Calculated properties

hydroxylated m-HfO2(-111) with 2.3 terminal and 2.3 bridging OH groups per nm², band of the S-C stretch of CH2 bonded to C and S (mixed with the rock of CH3 bonded to C; skeletal bend at Hf bonded to six O and S; one mode per cell) at the reacting site after the step OH* + EtSH → SEt* + H2O, cell covering 1.3 square nanometres
functional: GGA-PBEsol
remark: not checked against measurements; the product may have lower forms; rough, from few k-points
IR band intensity per simulation cell (sum over both field directions parallel to the surface): 2.0 km/mol

Li3In2 (R-3m, no. 166), geometry optimized at the r²SCAN level
functional: r²SCAN
⟨v_F⟩: 10.5 ×10⁵ m/s

the gas-phase dissociative ionization e⁻ + MoCl2Br2 → MoClBr2 + Cl⁺ + 2 e⁻
functional: B2GP-PLYP-D3(BJ)//ωB97X-D3(BJ)
remark: not checked against measurements
E_th (thermochemical, 0 K): 16.44 eV

one Au atom on free-standing monolayer 1T-HfSe2 with one Se vacancy in the upper face
functional: HSE06+rVV10 on r2SCAN+rVV10 geometries
remark: not checked against measurements
top-to-bottom penetration barrier (E_b) from the as-landed adsorbed state: 3.79 eV
permeation barrier through the sheet from the lower side, relative to the adsorption site where the atom lands: 0.75 eV

diamond (carbon), W interstitial (W_i), charge state 0, 1×10²⁰ defects per cm³
functional: r2SCAN + T-matrix and Boltzmann transport
remark: this method missed its lab check
average inverse relaxation time for phonon-defect scattering at 4 THz: 46 ns⁻¹
average inverse relaxation time for phonon-defect scattering at 6 THz: 1000 ns⁻¹
average inverse relaxation time for phonon-defect scattering at 8 THz: 130 ns⁻¹
average inverse relaxation time for phonon-defect scattering at 12 THz: 79 ns⁻¹
average inverse relaxation time for phonon-defect scattering at 16 THz: 180 ns⁻¹
average inverse relaxation time for phonon-defect scattering at 24 THz: 170 ns⁻¹

+2 charge state of a peroxide created by self-trapping of holes in a-In-Ga-O (In-to-Ga ratio of 1 to 5), charge +2, as a peroxide ion, with O bonded to Ga at 1.87 Å, Ga at 2.09 Å, and O bonded to Ga at 2.02 Å, Ga at 2.07 Å
functional: r²SCAN
remark: a learned potential made the glass
distance between the two bonded oxygen atoms: 1.470 Å
harmonic wavenumber of the highest localised defect vibration (host immobilised): 907 cm⁻¹
mean Bader charge on those oxygen atoms: -0.71 e

the reaction Al(CH3CH(CH2)CH3)(iPr-amd)* → Al(CH3CH(CH2)CH3)* + iPr-amd* on Al/Co-terminated CoAl(110), iPr-amd: N,N'-diisopropylacetamidinate
functional: harmonic transition-state theory on r2SCAN+rVV10//rev-vdW-DF2
remark: the same calculation in rev-vdW-DF2 missed its lab check on barriers; the slab's lower magnetic state isn't used
log10 k_f(200 °C) in s⁻¹: 7.3
log10 k_f(300 °C) in s⁻¹: 8.3
log10 k_f(400 °C) in s⁻¹: 8.9
300 °C reverse rate constant per site at unit coverages, log10(k/s⁻¹): 7.5

pair of neutral Cu and Pd atoms in vacuum, lowest-energy electronic solution found
functional: scalar-relativistic r2SCAN
highest occupied one-electron energy level at an internuclear separation of 1.3 Å: -4.08 eV
highest occupied one-electron energy level at an internuclear separation of 1.4 Å: -4.26 eV
highest occupied one-electron energy level at an internuclear separation of 1.5 Å: -4.59 eV
highest occupied one-electron energy level at an internuclear separation of 1.6 Å: -4.90 eV
highest occupied one-electron energy level at an internuclear separation of 1.8 Å: -5.12 eV
highest occupied one-electron energy level at an internuclear separation of 2 Å: -5.21 eV

diamond cubic Si (Fd-3m), interstitial Ti, charge +2, spin 1, about C3v symmetry, nucleus: Ti with 10 Si at 2.48 to 2.81 Å, part of the defect and with the most spin
functional: r2SCAN on HSE06 geometries
remark: not checked against measurements; rough, as it's sensitive to the k-mesh
⁴⁷Ti QCC: 9.57 MHz

oxygen-deficient Al-doped rutile TiO2 (2 Ti-site Al and 1 O vacancy in 16 f.u.), lowest-energy config. found, fully strained (101) epi film on MoO2, SG P1, ideal rutile a, b, c axes
functional: r2SCAN+rVV10
remark: not checked against measurements; the rutile cell can't hold a distortion that may lower it; for one orientation of the dopants
unit-cell edge length a: 4.622 Å
unit-cell dimension b: 4.848 Å
c-axis lattice constant: 2.910 Å
formula-unit volume: 32.55 Å3
max(abs(α − 90°), abs(β − 90°), abs(γ − 90°)): 3.0 °

amorphous indium gallium zinc oxide with an atomic ratio of In:Ga:Zn = 1:3:2, Ga atom (neighbours O at 1.84, 1.86 and 1.91 Å; H at 1.60 Å; nearest metal Ga at 2.84 Å; 1.6 Å from the defect) at an O vacancy holding one H (charge +1; as H on metal; the missing O was bonded to 1 In and 3 Ga; nearest metals Ga at 1.6 Å, Ga at 2.3 Å, In at 2.4 Å, Ga at 2.5 Å and Ga at 3.1 Å)
functional: r2SCAN ΔSCF
remark: not checked against measurements; a learned potential made the glass; without the cell's charged background, about 0.2 eV higher per unit of positive charge
Ga 2p XPS binding energy shift vs. the mean over Ga atoms in the defect-free film: 0.14 eV

chlorine atom adsorbed on an amorphous Ta2O5 film surface with 4.7 × 10¹⁴ OH/cm², adsorbate density 0.79 nm^-2
functional: ωB97M-V//r2SCAN+rVV10
remark: not checked against measurements; one small patch, and a learned potential made the glass; the surface is metastable, as it has a lower form
adsorption energy (negative if bound): -0.49 eV
ΔE_ads relative to ½ Cl2(g): 0.76 eV